AgIn3P2Se2 (P-4m2); PBEsol (remark: without LO-TO splitting); top optical phonon: 317 cm⁻¹
MgZnGa (P63/mmc); HSEsol (remark: without LO-TO splitting); top optical phonon: 262 cm⁻¹
Rh₇Al (Fm-3m); PBEsol (remark: without LO-TO splitting); top optical phonon: 286 cm⁻¹
CaScCu₂Ga₂ (P-3m1); HISS (remark: without LO-TO splitting); top optical phonon: 253 cm⁻¹
Sr2AlO3H (I4mm); PBEsol (remark: without LO-TO splitting); top optical phonon: 926 cm⁻¹
Zn₂Cd₃SSe₄ (Imm2), -0.75% (001) biaxial strain; PBEsol (remark: without LO-TO splitting); top optical phonon: 287 cm⁻¹
Ag2HgBr2I2 (P1); PET-OMat-S (machine-learned potential) (remark: without LO-TO splitting); top optical phonon: 132 cm⁻¹
InSbSe₃ (Cmc2₁); rVV10 (remark: without LO-TO splitting); top optical phonon: 205 cm⁻¹
BeAg₂SiS₄ (I-4); r²SCAN (remark: without LO-TO splitting); top optical phonon: 522 cm⁻¹
BaMgAg₂ (R-3m); HSE03 (remark: without LO-TO splitting); top optical phonon: 219 cm⁻¹
CsZn₂BO₃Cl₂ (R32), -1% (0001) biaxial strain; HSE06 (remark: without LO-TO splitting); top optical phonon: 1288 cm⁻¹
Ti4O (Pm-3m); r²SCAN (remark: without LO-TO splitting); top optical phonon: 561 cm⁻¹
Ir₅RhSi₄ (C2/m), +1.2% (001) biaxial strain; PBEsol (remark: without LO-TO splitting); top optical phonon: 457 cm⁻¹
CaZn3SeTe3 (R3m), -0.8% biaxial strain in the (0001) plane; PBEsol (remark: without LO-TO splitting); top optical phonon: 235 cm⁻¹
BaInGeH (P3m1), on the lattice of SrInGeH; PBEsol (remark: doubtful: two programs disagree under PBEsol; without LO-TO splitting); top optical phonon: 992 cm⁻¹
GdSnN (P4/nmm); HSE06 (remark: without LO-TO splitting); top optical phonon: 525 cm⁻¹